First-principles data

When antipolar orthorhombic (Pbca) ZrO2 with La on 6.25% of the cation sites, Ti on 3.12% of the cation sites and compensating vacancies on 1.56% of the O sites (stress-free, one quasi-random Zr29La2TiO63 cell) is calculated with DFT-PBEsol (remark: not checked against measurements), the pseudocubic lattice parameter, shortest axis is 5.045 Å, the intermediate pseudocubic lattice parameter is 5.108 Å and the length of the longest pseudocubic cell edge is 5.262 Å. When Hf0.5Zr0.5O2 in the antipolar Pbca structure with a cation-site Ce doping level of 18.8% (0 GPa, Hf13Zr13Ce6O64 quasirandom supercell, single configuration) is calculated with DFT (r2SCAN), the pseudocubic lattice parameter, shortest axis is 5.123 Å, the intermediate pseudocubic lattice parameter is 5.162 Å and the length of the longest pseudocubic cell edge is 5.301 Å. We ran r2SCAN+rVV10 on antipolar orthorhombic Pbca HfO2 (epitaxially strained to the (011) plane of the polar phase at -1% biaxial strain, in its own lowest-energy orientation) (remark: not checked against measurements) and found that its pseudocubic lattice parameter, shortest axis is 4.992 Å, its intermediate pseudocubic lattice parameter is 5.043 Å and its length of the longest pseudocubic cell edge is 5.179 Å. When Ge-doped t-ZrO2 (P42/nmc, 6.25% Ge on cation sites) (on a (111) polar-phase template at +2% epitaxial strain, in its own energetically favored orientation, one Zr30Ge2O64 quasirandom configuration) is calculated with DFT (LDA) (remark: not checked against measurements; the tetragonal cell is distorted, and is tetragonal only on average), the pseudocubic lattice parameter, shortest axis is 5.045 Å, the intermediate pseudocubic lattice parameter is 5.070 Å and the length of the longest pseudocubic cell edge is 5.178 Å. We ran r2SCAN+rVV10 on tetragonal (P42/nmc) HfO2:Al with Al at a cation-site fraction of 6.25% and compensating V_O at an O-site fraction of 1.56% (on a (111) polar-phase template at +3% epitaxial strain, in its own energetically favored orientation, one Hf30Al2O63 quasirandom configuration) (remark: not checked against measurements; the tetragonal cell is distorted, and is tetragonal only on average) and found that its pseudocubic lattice parameter, shortest axis is 5.065 Å, its intermediate pseudocubic lattice parameter is 5.080 Å and its length of the longest pseudocubic cell edge is 5.239 Å. We ran hybrid DFT (HSE06) on antimony-doped ZrO2, monoclinic P21/c polymorph, 12.5% cation-site substitution, 3.12% of O sites vacant as compensation (0 GPa, Zr28Sb4O62 quasirandom supercell, single configuration) (remark: not checked against measurements) and found that its pseudocubic lattice parameter, shortest axis is 5.185 Å, its intermediate pseudocubic lattice parameter is 5.192 Å and its length of the longest pseudocubic cell edge is 5.402 Å. We ran DFT (r2SCAN) on scandium-doped Hf0.5Zr0.5O2, monoclinic P21/c polymorph, 6.25% cation-site substitution, 1.56% of O sites vacant as compensation (on a (001) polar-phase template at +2% epitaxial strain, in its own energetically favored orientation, one Hf15Zr15Sc2O63 quasirandom configuration) (remark: not checked against measurements) and found that its pseudocubic lattice parameter, shortest axis is 5.148 Å, its intermediate pseudocubic lattice parameter is 5.152 Å and its length of the longest pseudocubic cell edge is 5.362 Å. When tetragonal (P42/nmc) Hf0.5Zr0.5O2:Y with Y at a cation-site fraction of 12.5% and compensating V_O at an O-site fraction of 3.12% (on a (111) polar-phase template at -2% epitaxial strain, in its own energetically favored orientation, one Hf14Zr14Y4O62 quasirandom configuration) is calculated with r2SCAN+rVV10 (remark: not checked against measurements), the pseudocubic lattice parameter, shortest axis is 5.084 Å, the intermediate pseudocubic lattice parameter is 5.115 Å and the length of the longest pseudocubic cell edge is 5.128 Å. When gadolinium-doped HfO2, monoclinic P21/c polymorph, 12.5% cation-site substitution, 3.12% of O sites vacant as compensation (0 GPa, Hf28Gd4O62 quasirandom supercell, single configuration) is calculated with DFT (LDA) (remark: not checked against measurements), the pseudocubic lattice parameter, shortest axis is 5.105 Å, the intermediate pseudocubic lattice parameter is 5.166 Å and the length of the longest pseudocubic cell edge is 5.253 Å. When gallium-doped ZrO2, monoclinic P21/c polymorph, 6.25% cation-site substitution, 1.56% of O sites vacant as compensation (on a (111) polar-phase template at +1% epitaxial strain, in its own energetically favored orientation, one Zr30Ga2O63 quasirandom configuration) is calculated with DFT (LDA) (remark: not checked against measurements), the pseudocubic lattice parameter, shortest axis is 4.900 Å, the intermediate pseudocubic lattice parameter is 5.048 Å and the length of the longest pseudocubic cell edge is 5.240 Å. We ran DFT (LDA) on antipolar orthorhombic (Pbca) Hf0.5Zr0.5O2 with Gd on 6.25% of the cation sites, Sc on 6.25% of the cation sites and compensating vacancies on 3.12% of the O sites (stress-free, one quasi-random Hf14Zr14Gd2Sc2O62 cell) (remark: not checked against measurements) and found that its pseudocubic lattice parameter, shortest axis is 5.012 Å, its intermediate pseudocubic lattice parameter is 5.049 Å and its length of the longest pseudocubic cell edge is 5.178 Å. We ran DFT (LDA) on tetragonal (P42/nmc) HfO2 with Gd on 12.5% of the cation sites, Ce on 6.25% of the cation sites and compensating vacancies on 3.12% of the O sites (stress-free, one quasi-random Hf26Gd4Ce2O62 cell) (remark: not checked against measurements; the tetragonal cell is distorted, and is tetragonal only on average) and found that its pseudocubic lattice parameter, shortest axis is 5.074 Å, its intermediate pseudocubic lattice parameter is 5.080 Å and its length of the longest pseudocubic cell edge is 5.149 Å. We ran DFT (r2SCAN) on antipolar orthorhombic (Pbca) ZrO2 with Y on 6.25% of the cation sites and Ta on 6.25% of the cation sites (clamped to the polar phase's (001) plane at 0% biaxial strain, in its own lowest orientation, one quasi-random Zr28Y2Ta2O64 cell) (remark: not checked against measurements) and found that its pseudocubic lattice parameter, shortest axis is 5.054 Å, its intermediate pseudocubic lattice parameter is 5.080 Å and its length of the longest pseudocubic cell edge is 5.290 Å. We ran DFT (r2SCAN) on scandium-doped Hf0.5Zr0.5O2, monoclinic P21/c polymorph, 12.5% cation-site substitution, 3.12% of O sites vacant as compensation (on a (111) polar-phase template at +2% epitaxial strain, in its own energetically favored orientation, one Hf14Zr14Sc4O62 quasirandom configuration) (remark: not checked against measurements) and found that its pseudocubic lattice parameter, shortest axis is 4.986 Å, its intermediate pseudocubic lattice parameter is 5.133 Å and its length of the longest pseudocubic cell edge is 5.322 Å. When monoclinic P21/c Hf0.5Zr0.5O2 co-doped with Al (6.25%) and Ta (6.25%) on the cation sublattice (0 GPa, Hf14Zr14Al2Ta2O64 quasirandom supercell, single configuration) is calculated with r2SCAN+rVV10 (remark: not checked against measurements), the pseudocubic lattice parameter, shortest axis is 5.086 Å, the intermediate pseudocubic lattice parameter is 5.142 Å and the length of the longest pseudocubic cell edge is 5.289 Å. When tetragonal (P42/nmc) ZrO2 co-doped with 12.5 at.% La and 12.5 at.% Nb (cation basis) (0 GPa, Zr24La4Nb4O64 quasirandom supercell, single configuration) is calculated with DFT (r2SCAN) (remark: not checked against measurements), the pseudocubic lattice parameter, shortest axis is 5.173 Å, the intermediate pseudocubic lattice parameter is 5.183 Å and the length of the longest pseudocubic cell edge is 5.268 Å. When tetragonal (P42/nmc) HfO2 co-doped with 9.38 at.% La and 9.38 at.% P (cation basis) (0 GPa, Hf26La3P3O64 quasirandom supercell, single configuration) is calculated with DFT (r2SCAN) (remark: not checked against measurements; the tetragonal cell is distorted, and is tetragonal only on average), the pseudocubic lattice parameter, shortest axis is 5.143 Å, the intermediate pseudocubic lattice parameter is 5.150 Å and the length of the longest pseudocubic cell edge is 5.233 Å. We ran r2SCAN+rVV10 on monoclinic (P21/c) Hf0.5Zr0.5O2 with Al on 6.25% of the cation sites and compensating vacancies on 1.56% of the O sites (clamped to the polar phase's (111) plane at +2% biaxial strain, in its own lowest orientation, one quasi-random Hf15Zr15Al2O63 cell) (remark: not checked against measurements) and found that its pseudocubic lattice parameter, shortest axis is 4.950 Å, its intermediate pseudocubic lattice parameter is 5.109 Å and its length of the longest pseudocubic cell edge is 5.278 Å. We ran DFT-PBEsol on monoclinic P21/c Hf0.5Zr0.5O2 co-doped with Ga (12.5%) and Nb (12.5%) on the cation sublattice (0 GPa, Hf12Zr12Ga4Nb4O64 quasirandom supercell, single configuration) (remark: not checked against measurements) and found that its pseudocubic lattice parameter, shortest axis is 5.066 Å, its intermediate pseudocubic lattice parameter is 5.110 Å and its length of the longest pseudocubic cell edge is 5.290 Å. When the antipolar Pbca phase of HfO2 with 3.12% of the cations replaced by Y, another 3.12% by Sc and 1.56% of the O atoms removed for charge compensation (0 GPa, Hf30YScO63 quasirandom supercell, single configuration) is calculated with DFT-PBEsol (remark: not checked against measurements), the pseudocubic lattice parameter, shortest axis is 5.002 Å, the intermediate pseudocubic lattice parameter is 5.066 Å and the length of the longest pseudocubic cell edge is 5.222 Å. We ran DFT-PBEsol on monoclinic (P21/c) ZrO2 with La on 6.25% of cation sites and H on 3.12% of anion sites (0 GPa, Zr30La2O62H2 quasirandom supercell, single configuration) (remark: not checked against measurements) and found that its pseudocubic lattice parameter, shortest axis is 5.157 Å, its intermediate pseudocubic lattice parameter is 5.238 Å and its length of the longest pseudocubic cell edge is 5.309 Å. We ran hybrid DFT (HSE06) on tetragonal (P42/nmc) HfO2 co-doped with 12.5 at.% Lu and 12.5 at.% Nb (cation basis) (0 GPa, Hf24Lu4Nb4O64 quasirandom supercell, single configuration) (remark: not checked against measurements; the tetragonal cell is distorted, and is tetragonal only on average) and found that its pseudocubic lattice parameter, shortest axis is 5.081 Å, its intermediate pseudocubic lattice parameter is 5.098 Å and its length of the longest pseudocubic cell edge is 5.180 Å. We ran DFT (LDA) on tetragonal (P42/nmc) ZrO2:La with La at a cation-site fraction of 12.5% and compensating V_O at an O-site fraction of 3.12% (on a (111) polar-phase template at +2% epitaxial strain, in its own energetically favored orientation, one Zr28La4O62 quasirandom configuration) (remark: not checked against measurements; the tetragonal cell is distorted, and is tetragonal only on average) and found that its pseudocubic lattice parameter, shortest axis is 5.146 Å, its intermediate pseudocubic lattice parameter is 5.160 Å and its length of the longest pseudocubic cell edge is 5.187 Å. When P21/c-ZrO2 (epitaxially strained to the (001) plane of the polar phase at -1% biaxial strain, in its own lowest-energy orientation) is calculated with DFT (LDA) (remark: not checked against measurements), the pseudocubic lattice parameter, shortest axis is 4.966 Å, the intermediate pseudocubic lattice parameter is 5.161 Å and the length of the longest pseudocubic cell edge is 5.276 Å.